Simulation summary

Compound & Space group & System & Method & Remark & Result \\
\hline
Sr₄ZnIn₃ & P4/mmm & (110)-oriented surface, 13.9 Å film & HSE06 & doubtful: it includes the strain energy of another functional's geometry & γ_surf 0.53 J/m² \\
Hf₂ZrVN₄ & R3m & (112̄0)-oriented surface, 6.3 Å film & PBEsol & - & γ_surf 2.74 J/m² \\
Mn₄Co₅Ga & P4/mmm & Fe replacing Co (next to 6 Co and 8 Mn), 1 in 20 & r2SCAN & doubtful & density of states N(E) averaged over approximately E_F ± 0.4 eV 0.727 states/eV per atom; spin polarisation in the vicinity of the Fermi level 43.24 %; total spin moment per cell 66.9 μB; largest atomic spin magnetic moment 3.187 μB \\
BaLa₂Se₃ & P3̄m1 & neutral Ba antisite on the La site, 24-atom cell, from the pure elements & HSE06 & doubtful: it includes the strain energy of another functional's geometry & defect formation enthalpy ΔH_f 0.11 eV \\